WC gives the (010) orthorhombic ordered Hf0.5Ti0.5N surface (Pmmn, #59) (8.7 Å slab) a D(E) averaged from about 0.2 eV below to about 0.2 eV above EF of 0.413 states/eV per atom. r2SCAN predicts that the (11-20) surface of La4InGa3 (R-3m) (10.6 Å film) (remark: doubtful: the cells may differ in a second way, such as a distortion that only some of them made, so their differences needn't come from the stated change) has a distance between the top and bottom atomic planes of the slab of 8.717 Å. r2SCAN+SOC predicts that a Sn substitutional on Zn (Sn_Zn) in orthorhombic AlZnY2 (Amm2, #38) (1/6 substitution) (remark: doubtful: it includes the strain energy of another functional's geometry) has a substitution energy E_sub of -1.0 eV. HSE06 predicts that Nb substituting for Ni in L10 NiPt (P4/mmm) (1 in 16) (remark: doubtful: the run may have ended in a false, metastable or unconverged electronic or spin state) has a D(E) averaged from about 0.4 eV below to about 0.4 eV above EF of 0.344 states/eV per atom, a spin polarization around the Fermi energy of -34.04 %, a total spin magnetic moment of the cell of 21.8 Bohr magnetons and a highest spin moment of any atom of 1.288 Bohr magnetons. HSE06 predicts that tetragonal Au2SmSi2 (I4/mmm, #139) has a magnetic moment of 1.2 Bohr magnetons per atom. r2SCAN predicts that a (101) film of MoCr8 (about 8 Å thick ({310} on the underlying cubic axes), with Fe for the outermost Cr) (remark: doubtful) has an E_vac − EF of 4.3 eV. PBEsol gives a Sn substitutional on Ge (Sn_Ge) in hexagonal CuGdGe (P63/mmc, #194) (1/8 substitution) a substitution energy E_sub of 0.5 eV. r2SCAN+SOC predicts that the (100) tetragonal PdRhLaSbAs surface (P4/nmm, #129) (4.5 Å slab) has a D(E) averaged from about 0.2 eV below to about 0.2 eV above EF of 0.479 states/eV per atom. r2SCAN gives Zn on the B site in BO3Tl3 (P63/m) (on 1 of 4 sublattice sites) (remark: doubtful: the moment doesn't fit the electron count, so bands are partly filled on this k-mesh) a total spin magnetic moment of the cell of 0.555 Bohr magnetons and a highest spin moment of any atom of 0.038 Bohr magnetons. PBEsol predicts that a (010)-oriented film of Al2GaNiPd2Hf3 (~12 Å slab cut parallel to the {10-10} planes of the hexagonal parent structure) has a D(E) averaged from about 0.2 eV below to about 0.2 eV above EF of 0.622 states/eV per atom. TM predicts that Ta substituting for Ti in Ti2ZnSn (I4/mmm) (1 in 18) has a D(E) averaged from about 0.4 eV below to about 0.4 eV above EF of 0.754 states/eV per atom. PET-OMat-S (machine-learned potential) predicts that tetragonal BiCuSr (P4/nmm, #129) has a G_VRH of 21.36 GPa, a polycrystalline Young's modulus (Hill) of 54.13 GPa, a c11 of 69.01 GPa, a c12 of 26.22 GPa, a c13 of 24.04 GPa and a c33 of 62.52 GPa.